According to r²SCAN+rVV10, hexagonal Mn<sub>2</sub>Ba<sub>2</sub>Sb<sub>2</sub>O in P6<sub>3</sub>/mmc has an electrons per atom (filled shells, Sb 5p) of 4.6, a band centre from the valence band top (filled shells, Sb 5p) of -1.49 eV, an electrons per atom (filled shells, O 2p) of 5.2 and a band centre from the valence band top (filled shells, O 2p) of -3.81 eV.
At the r2SCAN meta-GGA level, ScZnGaSi in Pmmm shows an electrons per atom (filled shells, Ga 4p) of 2.5, a band centre from the Fermi level (filled shells, Ga 4p) of -4.03 eV, an electrons per atom (filled shells, Si 3p) of 3.0 and a band centre from the Fermi level (filled shells, Si 3p) of -3.71 eV.
At the r2SCAN meta-GGA level, tetragonal GaRu<sub>5</sub>Mg<sub>2</sub>P<sub>2</sub> in P4/mbm shows an electrons per atom (filled shells, Ru 4d) of 7.5, a band centre from the Fermi level (filled shells, Ru 4d) of -2.32 eV, an electrons per atom (filled shells, Ga 4s) of 1.1, a band centre from the Fermi level (filled shells, Ga 4s) of -7.14 eV, an electrons per atom (filled shells, Ga 4p) of 2.3 and a band centre from the Fermi level (filled shells, Ga 4p) of -3.27 eV.
At the r2SCAN meta-GGA level, rhombohedral Al<sub>4</sub>Pd<sub>2</sub>RuLa in R-3m shows an electrons per atom (filled shells, La 5d) of 2.2, a band centre from the Fermi level (filled shells, La 5d) of -1.61 eV, an electrons per atom (filled shells, La 4f) of 0.1, a band centre from the Fermi level (filled shells, La 4f) of -1.25 eV, an electrons per atom (filled shells, Ru 4d) of 7.7 and a band centre from the Fermi level (filled shells, Ru 4d) of -2.69 eV.